Calculated properties

Calculations on S bound to the Si vacancy in titanium disilicide (TiSi2) in Fddd (S coordinated by 5 Ti and 7 Si) with PBEsol on rescaled r2SCAN geometries (remark: not checked against measurements) yield a binding energy of interstitial S to the vacancy (positive if they attract, without zero-point energy) of 5.46 eV and a binding energy of interstitial S to the vacancy (positive if they attract, with zero-point energy from r2SCAN) of 5.46 eV.

With r²SCAN, we obtain for S bound to the Sc vacancy in scandium trialuminide (Al3Sc) in Pm-3m (S coordinated by 4 Al and 1 Sc) (remark: not checked against measurements) a binding energy of interstitial S to the vacancy (positive if they attract, without zero-point energy) of 1.79 eV and a binding energy of interstitial S to the vacancy (positive if they attract, with zero-point energy) of 1.78 eV.

Calculations on one sulfur atom captured by a single vacancy in metallic rhodium (Rh) in Fm-3m (S at a site neighboring 8 Rh) with r2SCAN+rVV10 on rescaled r2SCAN geometries (remark: not checked against measurements) yield a binding energy of interstitial S to the vacancy (positive if they attract, without zero-point energy) of 2.99 eV and a binding energy of interstitial S to the vacancy (positive if they attract, with zero-point energy from r2SCAN) of 3.04 eV.

With PBEsol on rescaled r2SCAN geometries, we obtain for one sulfur atom captured by a single vacancy in palladium (Pd) in Fm-3m (S at a site neighboring 8 Pd) (remark: not checked against measurements; run without spin, though r2SCAN would give the crystal moments) a binding energy of interstitial S to the vacancy (positive if they attract, without zero-point energy) of 1.73 eV and a binding energy of interstitial S to the vacancy (positive if they attract, with zero-point energy from r2SCAN) of 1.78 eV.

With RPBE on rescaled r2SCAN geometries, we obtain for S bound to the Cu vacancy in copper dialuminide (CuAl2) in I4/mcm (5 Al and 1 Cu around S, after a single Al atom has migrated from its regular site to one normally occupied by Cu) (remark: not checked against measurements) a binding energy of interstitial S to the vacancy (positive if they attract, without zero-point energy) of 0.45 eV and a binding energy of interstitial S to the vacancy (positive if they attract, with zero-point energy from r2SCAN) of 0.47 eV.

With r²SCAN, we obtain for S bound to the Ti vacancy in titanium(III) nitride (TiN) in Fm-3m (S at a site neighboring 2 N) (remark: not checked against measurements; the small cell strains the interstitial, raising its energy) a binding energy of interstitial S to the vacancy (positive if they attract, without zero-point energy) of 2.11 eV and a binding energy of interstitial S to the vacancy (positive if they attract, with zero-point energy) of 2.12 eV.

Calculations on S trapped at a vacancy in Ir in Fm-3m (S next to 8 Ir) with r2SCAN+rVV10 on rescaled r2SCAN geometries (remark: not checked against measurements; the small cell strains the interstitial, raising its energy) yield a binding energy of interstitial S to the vacancy (positive if they attract, without zero-point energy) of 4.42 eV and a binding energy of interstitial S to the vacancy (positive if they attract, with zero-point energy from r2SCAN) of 4.47 eV.

Calculations on S bound to the Ru vacancy in ruthenium monosilicide (RuSi) in Pm-3m (S coordinated by 6 Si and 2 Ru) with r²SCAN (remark: not checked against measurements; the small cell strains the interstitial, raising its energy) yield a binding energy of interstitial S to the vacancy (positive if they attract, without zero-point energy) of 3.53 eV and a binding energy of interstitial S to the vacancy (positive if they attract, with zero-point energy) of 3.55 eV.